Simulation summary

With DFT (r2SCAN), we obtain for Pt<sub>6</sub>GaSn (No. 121) a perceptual lightness L* of 84, a CIE 1976 a* coordinate of -2, a colour coordinate b* of 1 and a colour coordinate C* (CIELAB) of 3.

Calculations on beryllium (Be) (No. 194) with DFT (r2SCAN) yield a perceptual lightness L* of 75, a CIE 1976 a* coordinate of 0.00, a colour coordinate b* of 0.00 and a colour coordinate C* (CIELAB) of 0.00.

Calculations on Ca3AuAl3Sn2 (P-62m) with DFT (r2SCAN) yield a perceptual lightness L* of 81, a CIE 1976 a* coordinate of 0.00, a colour coordinate b* of 3 and a colour coordinate C* (CIELAB) of 3.

With DFT (r2SCAN), we obtain for NiRuGe<sub>4</sub> (No. 140) a perceptual lightness L* of 73, a CIE 1976 a* coordinate of 2, a colour coordinate b* of -2 and a colour coordinate C* (CIELAB) of 3.

With DFT (r2SCAN), we obtain for Sr2Au4Zn3Bi (P-4m2) a perceptual lightness L* of 87, a CIE 1976 a* coordinate of -1, a colour coordinate b* of 1 and a colour coordinate C* (CIELAB) of 2.

Calculations on Hf<sub>4</sub>NiGa (No. 97) with DFT (r2SCAN) yield a perceptual lightness L* of 77, a CIE 1976 a* coordinate of 4, a colour coordinate b* of 4 and a colour coordinate C* (CIELAB) of 6.

With DFT (r2SCAN), we obtain for Ni<sub>3</sub>Cu (No. 47) a perceptual lightness L* of 84, a CIE 1976 a* coordinate of 2, a colour coordinate b* of 1 and a colour coordinate C* (CIELAB) of 3.

Calculations on Zr4C3N (R-3m) with DFT (r2SCAN) yield a perceptual lightness L* of 67, a CIE 1976 a* coordinate of -5, a colour coordinate b* of -2 and a colour coordinate C* (CIELAB) of 5.